First-principles data

At the r²SCAN + T-matrix and Boltzmann transport level, an interstitial titanium atom (Ti_i) in zincblende BN (neutral charge state, defect density 1×10²⁰ cm⁻³) (remark: this method missed its lab check) shows a lattice thermal conductivity (T = 300 K, boundary mean free path Λ_b = 20 nm) of 46.3 W/m·K, a lattice thermal conductivity (T = 300 K, boundary mean free path Λ_b = 100 nm) of 93.2 W/m·K and a lattice thermal conductivity (T = 300 K, boundary mean free path Λ_b = 1000 nm) of 153 W/m·K. At the harmonic transition-state theory on rev-vdW-DF2 level, the elementary reaction Hhfac* → hfac* + H* at the (100) face of rhodium (Hhfac: hexafluoroacetylacetone (enol), hfac: hexafluoroacetylacetonate) (remark: this method missed its lab check on barriers) shows a lg(k_fwd/s⁻¹) at 200 °C of 5.6, a lg(k_fwd/s⁻¹) at 300 °C of 7.0, a lg(k_fwd/s⁻¹) at 400 °C of 8.0, a log10 of the reverse reaction rate per site in s⁻¹ at unit coverages and 300 °C of 5.3 and a log10 of the reactive sticking probability at 300 °C of 0.0. At the HSE06 ΔSCF on r²SCAN+rVV10 geometries level, a C atom (in C2H5; bonded to 3 H and C) of the adsorbed product of the step ZnEt2 → ZnEt* + Et* on bare wurtzite ZnO(10-10) surface (0.75 nm⁻² coverage) (remark: its lab check passed, but had no case like this; the product may have lower forms) shows an E_B(C 1s) (adsorbate-free surface E_vac = 0, calibrated to one experimental line) of 289.35 eV. According to HSE06 hybrid DFT, the beryllium-boron pair (Be_Si–B_Si) in 4H-SiC (4H polytype, charge 0, spin 1/2, on the hexagonal site of Si and the hexagonal site of Si, about C1 symmetry, nucleus: Be with 3 C at 1.77 to 1.82 Å, part of the defect, 1.82 Å from the atom with the most spin) (remark: the cell is far too small for this state) has a smallest-magnitude principal ⁹Be hyperfine value of 0.28 MHz, a ⁹Be hyperfine tensor principal value intermediate in absolute size of 2.13 MHz and a largest-magnitude principal ⁹Be hyperfine value of 2.62 MHz. At the RPBE//rev-vdW-DF2 level, the dissociation of adsorbed SiH3Cl into adsorbed SiH2Cl and H on Mo-covered, Si-terminated tetragonal MoSi2(112) (19.4 Mo nm⁻²) (1.24 nm² surface supercell) (remark: an adsorbed state may be short-lived; the path may rise further; only an estimate, as no saddle converged) shows an E_a,rev (from separately adsorbed products) of 2.49 eV. At the LAK on r²SCAN geometries level, an In atom (bonded to 6 O at 2.08 to 2.35 Å) in amorphous In-Ga oxide (In:Ga = 3:1) (defect-free, quenched sample 5) (remark: such values missed their lab check, which had only other elements; a learned potential made the glass) shows a C_Q(¹¹⁵In) of -170 MHz. At the rev-vdW-DF2 level, Ir(MeCp)(cod) adsorbed on Ir(211) precovered with 5.5 H per nm² (1.82 nm² cell, cod: 1,5-cyclooctadiene) (remark: this method missed its lab check on clean surfaces; an adsorbate's ring lies on the surface, and has nearly left its metal; it binds differently on the clean surface) shows a change in adsorbate binding energy from the clean surface (positive = weakened, negative = strengthened) of 1.28 eV. At the r²SCAN+rVV10 level, polar o-ZrO2 co-doped on the cation sublattice with Sr (6.25%) and Ta (12.5%) (fully relaxed at zero stress, one Zr26Ta4Sr2O64 special quasirandom structure, uniform switching path that exchanges the polar and spacer layers) (remark: this method missed its lab check; another path to the same state is lower; real films switch at far lower fields) shows an intrinsic coercive field from the maximum slope of the switching path, forward of 7.2 MV/cm and an intrinsic coercive field from the maximum slope of the switching path, backward of 8.5 MV/cm. According to ωB97M-V//r²SCAN+rVV10, the reaction Mg(CH3COO)* + Cl* + CH3COOH(g) → Mg(CH3COO)2* + HCl(g) at a top Mg atom (originally bonded to 5 Cl) on MgCl2 surface with (10-14) orientation (surface unit cell of 1.56 nm²) (remark: not checked against measurements) has an energy change on ligand uptake of -0.21 eV. According to HSE06 hybrid DFT, an interstitial nitrogen atom (N_i) in zircon (ZrSiO4) (remark: a lower state may be missing; the host's gap may be too narrow; this method missed its lab check) has a (0/1−) charge transition level above the VBM of 2.97 eV and a (0/1−) charge transition level below the CBM of 3.49 eV. At the DD-r²SCAN level, Sc on B's site in cubic BAs (F-43m) (net spin 1 μB at charge +1 and 0 μB at charge 0) (remark: it has rearranged away from the named sites; from an extrapolated curve; such barriers missed their lab check, and real ones can be far lower) shows a height of the crossing point above the initial-state minimum in the configuration coordinate diagram, hole capture at q = 0 of 0.06 eV and a Marcus barrier for hole capture in charge state 0 of 0.04 eV. According to ωB97M-V/SMD//B3LYP-D4, the aqueous cleavage of the Si-O bond of SiF-O at a corner of the cube Si8O12, whose other corners bear H (a cluster model of SiO2) by H3PO4 (3 extra explicit H2O, [etchant] = 1 M, associative pathway) (remark: this method missed its lab check) has a ΔG(INT) vs. separated reactants (adduct, 25 °C) of 52.7 kJ mol⁻¹ and a ΔG‡ of TS2 (Si–O scission with 2 H transfers, 25 °C) measured from the separated reactants of 75.5 kJ mol⁻¹.